Simulation summary

Within DFT (PBEsol), MnS (manganous sulfide) [P6_3/mmc] is found to have a largest spin moment on one atom of 3.092 μB. In the lab, MnS (α, Fm-3m) shows an ordered moment of 5 μB (for Mn, 4.2 K). Within DFT (LDA), a sheet of CrCl3 (+2% biaxial strain in its plane) is found to have a largest spin moment on one atom of 2.662 μB, an energy relative to the unstrained cell of 3.766 meV/atom and a mean in-plane stress, positive in tension of 0.998 N/m. Fe2KRbF6 [P4/mmm] was studied in DFT (r2SCAN), where its largest spin moment on one atom equals 3.670 μB. Within AM05, Li2MnV3O8 [R3m] (at 2 GPa, started as R3m) is found to have a largest spin moment on one atom of 4.125 μB.